We ran HISS on Pb6SSe5 (C2/m) (-0.5% (100) biaxial strain) and found that its volume is 28 Å³/atom. We ran PET-OMAD-S (machine-learned potential) on V3PdN (Pm-3m) and found that its volume is 12 Å³/atom. When intermetallic Sc4Co (P-1) is calculated with DFT (PBEsol), the volume is 20 Å³/atom. When intermetallic Sr4Sc4In3Ga (I4mm) (+1% uniaxial deformation along [110]) is calculated with DFT (r2SCAN), the volume is 32 Å³/atom. We ran optPBE-vdW on the hafnium iron sulfide HfFe5S6 (P-31m) (remark: not the ground state) and found that its volume is 14 Å³/atom. When Na2RbPS4 (I-42m) is calculated with DFT (r2SCAN), the volume is 26 Å³/atom. We ran WC on SrGeSSe (P4/mmm) and found that its volume is 25 Å³/atom. When InGa2TeSe2 (P3m1) (+3.6% (0001) biaxial strain) is calculated with MACE-MPA-0+D3(BJ) (machine-learned potential), the volume is 29 Å³/atom. We ran DFT (LDA) on the mercury zinc selenide Hg3ZnSe4 (Amm2) (2 GPa) and found that its volume is 26 Å³/atom. We ran hybrid DFT (HSE06) on K5PS (P4/mmm) and found that its volume is 33 Å³/atom. We ran DFT (r2SCAN) on intermetallic LaGa (P21/m) and found that its volume is 28 Å³/atom. We ran AM05 on AgTlGeF6 (P312) and found that its volume is 18 Å³/atom.